First-principles data

amorphous Ga-Zn oxide (Ga:Zn = 1:2), Ga atom (bonded to 4 O; 3.97 Å from the defect) at an O vacancy holding one H (charge -1; as H on metal; the missing O was bonded to 3 Ga; nearest metals Ga at 1.5 Å, Ga at 1.9 Å, Ga at 2.0 Å, Zn at 2.5 Å and Zn at 3.4 Å) by HSE06 on r²SCAN geometries (remark: such values missed their lab check; a learned potential made the glass; it may ionize in a larger cell; metals trap two of the electrons, and in HSE06 such forms are almost never as stable as charge +1) -> NQCC C_Q for Ga-71 24.8 MHz
fluorinated (-111) face of monoclinic-phase HfO2 carrying 18.3 fluorine atoms per square nanometer, surface F atom (bonded to Hf; 0.5 Å below the adsorbate-free surface's top heavy atom) beside intact adsorbed W(CO)6, adsorbate coverage of 0.76 per nm² by PBEsol ΔSCF on r²SCAN+rVV10 geometries (remark: its lab check passed, but had no case like this; the surface is metastable, as it has a lower form; a bond of the surface opens) -> BE(F 1s) relative to E_vac of the surface prior to adsorption (single-line experimental calibration) 690.99 eV
amorphous oxide with a metal composition of In:Ga:Zn = 2:3:1, metal with a share of the trapped electrons at an O vacancy (charge 0) by LAK on r²SCAN geometries (remark: such values missed their lab check; a learned potential made the glass; some sites include a lasting rearrangement of the glass) -> mean abs(C_Q) of ⁷¹Ga for 32 sites with Ga as that atom 19.5 MHz, minimum absolute ⁷¹Ga quadrupolar coupling constant C_Q among 32 sites where that atom is Ga 4.9 MHz, greatest absolute value of e²qQ/h (C_Q) for ⁷¹Ga among 32 such sites occupied by gallium 40.8 MHz, 1σ spread in the absolute ⁷¹Ga quadrupole coupling constant C_Q across 32 sites where the atom is Ga 8.0 MHz, mean ⁷¹Ga quadrupolar coupling strength C_Q (magnitude) over 29 sites bonded to 3 O 19.6 MHz, mean ⁷¹Ga quadrupolar coupling strength C_Q (magnitude) over 3 sites bonded to 4 O 18.3 MHz
h-BN, pair made of a substitutional Be impurity at the B site and a N vacancy defect, at the measured lattice, charge -1, spin 1/2, about C2v symmetry, nucleus: B with 3 N at 1.40 to 1.46 Å, 2.59 Å from the atom with the most spin, mean of 2 alike by PBEsol on HSE06 geometries -> isotropic hyperfine parameter a for ¹¹B 1.49 MHz, ¹¹B anisotropic hyperfine constant b (A∥ = a + 2b) 1.55 MHz, ¹¹B quadrupolar coupling constant CQ 3.40 MHz, spin density integrated over the atom's Voronoi cell 0.023 electrons
SiC (F-43m), Nb on Si's site at the perfect screw dislocation, Burgers vector 1/2⟨110⟩, line along ⟨110⟩, core structure: glide set, reconstructed with a double period, one defect per 12.3 Å of line by r²SCAN (remark: not checked against measurements) -> charge transition level ε(+1/0) at the dislocation core, relative to the bulk VBM 1.31 eV
gas-phase reaction HfF3I + HI → HfF2I2 + HF by ωB97M-V//ωB97X-D3(BJ) (remark: this method missed its lab check on transition metals' reaction enthalpies) -> ΔrH(298 K) 43.4 kJ mol⁻¹, free enthalpy of reaction ΔrG at 100 °C and 1 bar 45.3 kJ mol⁻¹, free enthalpy of reaction ΔrG at 200 °C and 1 bar 46.2 kJ mol⁻¹, free enthalpy of reaction ΔrG at 300 °C and 1 bar 47.1 kJ mol⁻¹, free enthalpy of reaction ΔrG at 400 °C and 1 bar 48.0 kJ mol⁻¹
lone vanadium atom on a free-standing one-layer 1H-MoTe2 membrane with one missing Te atom in the top face, adsorbed state reached from the upper face, periodic substrate layer of 62 atoms by r²SCAN+rVV10 -> highest occupied molecular orbital (HOMO) energy with respect to the vacuum on the atom's side of the sheet -4.81 eV, LUMO energy relative to the vacuum level on the atom's side -3.98 eV
gas-phase dissociative electron attachment e⁻ + InMe(OSiMe3) → In(OSiMe3)⁻ + CH3 by CCSD(T)//ωB97X-D3(BJ) (remark: not checked against measurements) -> thermodynamic threshold (T = 0 K) 0.24 eV
wurtzite AlN, Ru in an interstitial position, defects of charge +2 at 1×10²⁰ cm⁻³, no scattering by free electrons or holes, mean over crystal directions by PBEsol (partly with r²SCAN force constants) + T-matrix and Boltzmann transport (remark: the same calculation in r2SCAN missed its lab check on dopants that give free carriers; the defect's scattering is probably a little low) -> LTC at 300 K with a 20 nm boundary MFP 23.9 W/m-K, LTC at 300 K with a 100 nm boundary MFP 43.9 W/m-K, LTC at 300 K with a 1000 nm boundary MFP 68.2 W/m-K
non-crystalline Si3N4 with 4.3 F and 4.3 NH terminations per nm², C atom (bonded to H and 2 C; one of 5 alike) of intact adsorbed aniline, adsorbate coverage of 0.86 per nm² by HSE06 ΔSCF on r²SCAN+rVV10 geometries (remark: its lab check passed, but had no case like this; one small patch, and a learned potential made the glass; the surface is metastable, as it has a lower form) -> BE(C 1s) relative to E_vac of the surface prior to adsorption (single-line experimental calibration) 290.01 eV
amorphous oxide with a metal composition of In:Ga:Zn = 3:2:1, O atom (neighbours Ga at 1.85 Å (which has 4 O), Ga at 1.88 Å (4 O), In at 2.20 Å (5 O)), no defects, quench #6, broadening = 1 eV, energy calibrated to expt. ZnO peak by LAK with a full core hole on r²SCAN geometries (remark: such values missed their lab check; a learned potential made the glass) -> O K-edge XANES onset energy at σ = 0.25 Mb 532.32 eV, centroid energy of the O K-edge absorption spectrum between 528 and 548 eV 538.54 eV, position of the 1st of 2 absorption peaks at the O K edge 535.2 eV, photon energy of O K-edge absorption peak 2 of 2 545.0 eV
amorphous indium-gallium oxide (1:1 In:Ga), Ga atom (bonded to 5 O at 1.82 to 2.10 Å), pristine structure from quench run 6 by r²SCAN with semicore states (remark: such values missed their lab check; a learned potential made the glass) -> NQCC C_Q for Ga-71 -17.6 MHz
reaction RuO(a) → Ru(a) + O(a) on RuAl(110) with a mixed Al/Ru termination by r²SCAN+rVV10//rev-vdW-DF2 (remark: the same calculation in rev-vdW-DF2 missed its lab check; the slab's lower magnetic state isn't used) -> Ea from the adsorbed reactant 0.19 eV
CH3CHOH adsorbed on Ru(0001) with an O precoverage of 9.8 nm⁻², 1.02 nm² surface supercell by rev-vdW-DF2 (remark: this method missed its lab check on clean surfaces) -> energy of formation from CH4(g), H2O(g) and H2(g) 1.48 eV, weakening of adsorption relative to the clean surface (positive if weaker) 0.26 eV
bond-breaking step that turns adsorbed SiF2I into adsorbed SiFI plus fluorine adatom on Co/Si-terminated CoSi2(110) by harmonic transition-state theory on r²SCAN+rVV10//rev-vdW-DF2 (remark: the same calculation in rev-vdW-DF2 missed its lab check on barriers) -> log₁₀ of the forward rate constant kf (s⁻¹) at 200 °C 3.4, log₁₀ of the forward rate constant kf (s⁻¹) at 300 °C 5.0, log₁₀ of the forward rate constant kf (s⁻¹) at 400 °C 6.2, 300 °C reverse rate constant per site at unit coverages, log10(k/s⁻¹) 9.5
Ge(100)-(2×1), with one H on each dimer atom, after replacing 1.6 H per nm² by F, removal of one surface atom as GeF(g), 1.28 nm² cell by RPBE//r²SCAN+rVV10 (remark: not checked against measurements; an upper bound) -> energy cost of removal at the easiest site found, with any ligands abstracted from the surface 3.69 eV
lutetium-doped HfO2 in the polar Pca2_1 phase, Lu on 6.25% of cation sites with compensating V_O on 1.56% of O sites, uniform cation-plane-crossing switching path through Pbcm (oxygen crosses), (111) film, ε_biax = 0%, one quasirandom Hf30Lu2O63 cell by PBEsol (remark: the same calculation in r2SCAN+rVV10 missed its lab check; real films switch at far lower fields) -> intrinsic coercive field from the maximum slope of the switching path, forward 19.6 MV/cm, theoretical intrinsic coercivity from the steepest slope of the polarization-reversal path, backward 18.9 MV/cm
BAs (F-43m) with Zn on 3.12% of the B sites (1.1×10²¹ cm⁻³), periodic array of neutral dopants, at the undoped r2SCAN lattice, no spin-orbit coupling by r²SCAN (remark: the same calculation in HSE06 missed its lab check) -> calculated carrier-induced bandgap shift at matched hole density (undoped host, uniform neutralising background) 0.019 eV, hole optical mass in the jellium-doped pure host at equal carrier density 0.348 m_0, unscreened plasma frequency ħω_p (undoped host, same hole density, compensating jellium) 2.13 eV
amorphous indium-gallium oxide (3:1 In:Ga), Ga atom (with a share of the trapped electrons; neighbours O at 1.85, 1.88 and 1.95 Å; nearest metal In at 2.96 Å; 3.04 Å from the defect) at interstitial H (charge -1; as a hydroxyl; nearest metals Ga at 2.3 Å, In at 2.6 Å, In at 2.8 Å, Ga at 3.0 Å and In at 3.3 Å) by LAK on r²SCAN geometries (remark: such values missed their lab check; a learned potential made the glass; the structure isn't a minimum in HSE06; it may ionize in a larger cell; metals trap two of the electrons, and in HSE06 such forms are almost never as stable as charge +1; includes a lasting rearrangement of the glass) -> NQCC C_Q for Ga-71 14.3 MHz, asymmetry parameter of the nuclear quadrupole interaction 0.68
near-interface Ga dangling bond (3 × N back bonds) with NH2 added, SiO2 on polar GaN faces, 0.6 Å deep in GaN, interface 1, Ga-face (0001) GaN/SiO2 by HISS (remark: one site in one model; a lower structure may be missing; the passivant also bonds to other atoms; its depth differs with its charge; the same calculation in HSE06 missed its lab check) -> +2/0 CTL relative to the GaN VBM 1.05 eV
uncovered (111) face of copper, surface Cu atom (bonded to 9 Cu, and to S of the adsorbate; 0.1 Å above the adsorbate-free surface's top heavy atom; one of 2 alike) beside intact adsorbed Me2S2, adsorbate coverage of 1.14 per nm² by r²SCAN ΔSCF on r²SCAN+rVV10 geometries (remark: its lab check passed, but had no case like this; at best metastable, as a reacted form is lower) -> Cu 2p3/2 binding energy (referenced to the Fermi level, calibrated to one measured line) 932.86 eV, binding energy offset of the copper 2p3/2 photoemission peak from the substrate's own peak 0.06 eV, Cu 2p3/2 CLS in the initial-state approximation, relative to the substrate peak 0.12 eV, final-state contribution to the Cu 2p3/2 core-level shift relative to the substrate peak -0.06 eV
anatase TiO2:Sn (I41/amd) with Sn_Ti on 6.25% of Ti sites, 1.8×10²¹ cm⁻³, periodically repeated neutral impurity with -42m point symmetry, at the pure host's r2SCAN lattice constants by r²SCAN (remark: not checked against measurements) -> mean NN distance dNN of Sn 2.023 Å, minimum nearest-neighbour distance of Sn 2.002 Å, longest first-neighbour distance around the tin atom 2.064 Å, Sn off-center displacement 0.00 Å, average bond length of the replaced host atom before doping 1.951 Å
amorphous oxide with a metal composition of In:Ga:Zn = 1:4:1, O atom (bonded to 2 Ga and 1 Zn; 2.98 Å from the defect) (the higher in coupling of 2 such) at an O vacancy holding one H (charge +1; as H on metal; the missing O was bonded to 2 Ga and 1 Zn; nearest metals Ga at 1.9 Å, Ga at 1.9 Å, Zn at 2.3 Å, Zn at 3.6 Å and Zn at 3.7 Å) by HSE06 on r²SCAN geometries (remark: such values missed their lab check; a learned potential made the glass) -> nuclear quadrupole coupling constant C_Q of ¹⁷O 6.39 MHz
amorphous InGaZnO4 (cooled at 270 K/ps), In atom (bonded to 5 O; to 6 O without the defect; 3.96 Å from the defect) at an O vacancy with one H 4.0 Å away (charge -1; as H on metal; the missing O was bonded to 2 In and 1 Ga; the metals nearest to the vacant site are Zn at 1.7 Å, In at 2.0 Å, In at 2.5 Å, Zn at 3.0 Å and Ga at 3.5 Å) by HSE06 on r²SCAN geometries (remark: such values missed their lab check, which had only other elements; a learned potential made the glass; it may ionize in a larger cell; metals trap two of the electrons, and in HSE06 such forms are almost never as stable as charge +1) -> ¹¹⁵In C_Q -114 MHz
gaseous GeI3, name: triiodogermyl radical by G0W0@ωB97X-D3(BJ)//ωB97X-D3(BJ) (remark: not checked against measurements) -> negative of the energy of occupied level 1 relative to vacuum, counted from the highest, degenerate levels grouped 8.5 eV, negative of the energy of occupied level 2 relative to vacuum, counted from the highest, degenerate levels grouped 9.7 eV, negative of the energy of occupied level 3 relative to vacuum, counted from the highest, degenerate levels grouped 9.9 eV, negative of the energy of occupied level 4 relative to vacuum, counted from the highest, degenerate levels grouped 10.2 eV, negative of the energy of occupied level 5 relative to vacuum, counted from the highest, degenerate levels grouped 10.5 eV, negative of the energy of occupied level 6 relative to vacuum, counted from the highest, degenerate levels grouped 11.0 eV
GaF3(01-12) with a single GaF3 unit added, reaction Ga* + F* + HBr(g) → GaBr* + HF(g) at the added Ga atom (originally bonded to 6 F), surface unit cell of 2.01 nm² by RPBE//r²SCAN+rVV10 (remark: not checked against measurements) -> reaction energy ΔE for taking up the ligand -0.47 eV
hexagonal La2O3 (P-3m1), N on O's site next to Sr on La's site, charge +3, at a 4-fold site of O, C1 but nearly Cs symmetry, local vibrational mode: the 3rd highest of 3, mostly of atoms other than the defect's N by PBEsol at r²SCAN's lattice (remark: its lab check passed, but had no case like this) -> harmonic frequency ω 638 cm^-1
amorphous form of In2O3, metal with a share of the trapped electrons at an O vacancy (charge 0) by LAK on r²SCAN geometries (remark: such values missed their lab check, which had only other elements; a learned potential made the glass; most sites may ionize in a larger cell; some sites aren't minima in HSE06; some sites include a lasting rearrangement of the glass) -> average magnitude of C_Q = e²qQ/h for ¹¹⁵In over the 11 sites with In–O coordination number 5 168 MHz
reaction (Cp)* → CHCHCHCHCH* on Al-terminated Ni2Al3(10-11) by rev-vdW-DF2 -> transition-state C–C bond length for the bond being broken 2.15 Å, modulus of the imaginary harmonic frequency of the transition structure on a rigid slab 406 cm^-1, total net Bader charge of the adsorbed species in the TS geometry -2.40 e, E_ZPE(TS) − E_ZPE(IS) -0.09 eV
scandium-doped HfO2 in the polar Pca2_1 phase, Sc on 6.25% of cation sites with compensating V_O on 1.56% of O sites, (001)-oriented film at +2% biaxial strain, single Hf30Sc2O63 special quasirandom structure, lowest unconstrained polarization-switching path found for 32 formula units by LDA (remark: not checked against measurements; the path passes a structure below both polar states) -> ferroelectric switching barrier 20.1 meV per formula unit
HCl-dosed hydroxylated m-ZrO2(001), 7.5 bridging OH/nm² before dosing and 0.9 HCl/nm² adsorbed, surface unit cell of 1.07 nm² by r²SCAN+rVV10 -> number of broken back bonds per cell 0
cubic Y2O3, substitutional Ca impurity at the Y site, charge 0, spin 1/2, on the Y site with 6 O at a mean 2.28 Å, about C1 symmetry, nucleus: O with 4 Y at 2.27 to 2.35 Å, 2.82 Å from the atom with the most spin by r²SCAN on HSE06 geometries (remark: a lower, rearranged state exists) -> ¹⁷O quadrupole coupling constant -2.01 MHz, spin density integrated over the atom's Voronoi cell 0.096 electrons